DFT results

With r2SCAN, we obtain for an O atom (bonded to 1 In, 1 Ga and 2 Zn; 3.73 Å from the defect) at an O vacancy holding two H (charge +2; as one H on metal and a hydroxyl; the missing O was bonded to 2 In and 1 Zn; nearest metals In at 2.1 Å, Zn at 2.1 Å, In at 2.2 Å, Ga at 2.9 Å and Zn at 3.4 Å) in amorphous phase of InGaZnO4 (3 K/ps quench) (remark: not checked against measurements; a learned potential made the glass; without the cell's charged background, about 0.2 eV higher per unit of positive charge; with the core hole its sign may differ) an initial-state O 1s binding-energy shift (relative to its element's mean in the defect-free film) of 0.19 eV and an initial-state O 1s binding-energy shift (relative to the same atom without the defect) of 0.06 eV.